Simulation summary

Crystal & System & Functional & Remark & ⁶⁹Ga nuclear quadrupole coupling eQV_zz/h [MHz] & ∫(ρ↑ − ρ↓) dV over the atom's Voronoi cell [electrons] \\
\hline
wurtzite GaN & fluorine-indium pair (FN–InGa), charge +1, spin 1/2, about Cs symmetry, nucleus: Ga with 4 N at 1.93 to 1.99 Å, 5.23 Å from the atom with the most spin & DD-PBE0 on HSE06 geometries & this charge is never the stable one & 13.2 & 0.004 \\